| Formula | Space group | Method | Magnetization M [μB per atom] |
|---|---|---|---|
| tetragonal AgHgCdAlS4 | I-4 | r²SCAN+rVV10 | 0.00 |
| monoclinic Zn3Mo2O9 | P2_1/m | r²SCANh | 0.00 |
| monoclinic Ca2GeO4 | P2_1/c | DFT (r2SCAN) | 0.00 |
| rhombohedral Ag3Se4Cl | R3m | DFT (r2SCAN) | 0.00 |
| orthorhombic Sc3SiS2 | Immm | DFT (r2SCAN) | 0.00 |
| orthorhombic EuGd3S4 | Pmmm | DFT (r2SCAN) | 0.00 |
| tetragonal Mg2Cd3TeS4 | I-4m2 | DFT (r2SCAN) | 0.00 |
| monoclinic Sc8C2N3 | C2/m | DFT (r2SCAN) | 0.00 |
| orthorhombic FeAlSi | Cmce | DFT (r2SCAN) | 0.00 |
| monoclinic Y2RuO6 | P2_1/c | DFT (r2SCAN) | 0.00 |
| monoclinic Ra3Ga3N5 | C2/c | DFT (r2SCAN) | 0.00 |
| tetragonal SrRuO4 | I4_1/a | r²SCAN+U | 0.00 |
| rhombohedral Ca2PBr | R-3m | r²SCAN+rVV10 | 0.00 |
| rhombohedral Zr2CS | R-3m | DFT (r2SCAN) | 0.00 |
| Ti8O13 | P-1 | hybrid DFT (HSE06) | 0.00 |
| orthorhombic C4N6 | Cmce | DFT (r2SCAN) | 0.00 |